When cubic Laves phase YAl₂ (biaxially strained by -0.5% in the (001) plane) is calculated with PET-MAD-S 1.6 (machine-learned potential), the lowest zone-center optical phonon frequency (negative if imaginary) is 144.2 1/cm.
When MgHgZn2Te4 (P-4m2) (-0.75% uniaxial strain along [100]) is calculated with DFT-r2SCAN, the CBM effective mass is 0.11 mₑ.
We ran rev-vdW-DF2 on Sn₅O₆ (P2₁/c) and found that its length of lattice vector a is 13.73 Å, its length of lattice vector b is 4.914 Å, its cell parameter along the c axis is 5.846 Å, its D_calc is 5.809 g/cm³, its mean nearest-neighbour distance is 2.093 Å and its cell angle beta (conventional cell) is 91.90 degrees.
When CrBiMoSb3 (Pm) (+2.4% uniaxial strain along [100], other dimensions held) is calculated with MACE-MPA-0 (machine-learned potential), the strain energy is 4.708 meV/atom and the longitudinal stress in uniaxial tension (+) or compression (−) is 2.558 GPa.
When Hf₃MoN₄ (Pmn2₁) (under uniaxial strain of +2.4% in the [001] direction, other dimensions fixed) is calculated with DFT-PBE, the electronic density of states near the Fermi level (within about 0.4 eV) is 0.394 states/eV per atom.
When InBP₂ (R3m) (biaxially strained by +2.4% in the (0001) plane) is calculated with DFT-r2SCAN, the calculated minimum direct energy gap is 0.362 eV.
We ran DFT-PBE on Sn₂ZrTiO₄S₂ (I4mm) (remark: doubtful) and found that its CBM effective mass is 1.13 mₑ.
We ran DFT-PBE on ordered Ga₀.₆Al₀.₄Sb (R3m) (uniaxial [11-20] strain of -1.5%) and found that its mean atomic volume is 30 Å^3/atom.
When ordered Zr₀.₇₅Ti₀.₂₅O₂ (Amm2) (uniaxial [100] strain of -0.5%) is calculated with DFT-PBE, the mean atomic volume is 11 Å^3/atom.
We ran DFT-PBE on EuPd₂As₂ (P4/mmm) and found that its lowest zone-center optical phonon frequency (negative if imaginary) is 71.47 1/cm.
We ran rev-vdW-DF2 on ordered W₀.₇₅Mo₀.₂₅Te₂ (P-6m2) and found that its calculated E_gap is 0.7 eV.
We ran DFT-PBE on YTiO₃ (P6₃/mmc) and found that its D_calc is 4.766 g/cm³, its mean nearest-neighbour distance is 2.057 Å, its length of lattice vector a is 3.506 Å, its cell parameter along the c axis is 12.10 Å and its shortest Ti nearest-neighbor distance is 1.996 Å.
We ran MACE-MPA-0 (machine-learned potential) on Sr₃Ru₂SnO₉ (Cmmm) (biaxially strained by +1.5% in the (001) plane) and found that its mean atomic volume is 13 Å^3/atom.
We ran MEAM (force field) on MnFe₂ (Fmmm) and found that its isotropic shear modulus μ (Hill approximation) is 74.23 GPa, its Young's modulus (Voigt–Reuss–Hill average) is 193.1 GPa, its Poisson's ratio νH in the Hill approximation is 0.301, its longitudinal wave velocity of the polycrystalline aggregate is 5.797 km/s, its isotropic aggregate VS is 3.094 km/s and its Debye temperature derived from elastic moduli is 450.8 K.
We ran DFT-PBEsol on ZnSnO₃ (Pca2₁) and found that its D_calc is 6.933 g/cm³, its mean nearest-neighbour distance is 2.019 Å, its length of lattice vector a is 5.264 Å, its length of lattice vector b is 8.028 Å, its cell parameter along the c axis is 5.262 Å and its average of the 5 shortest interatomic distances from the Zn site is 2.111 Å.
We ran PBE+D2 on alpha-Sn (Fd-3m) and found that its energy referenced to the white-tin (A5) structure is 172.1 meV/atom.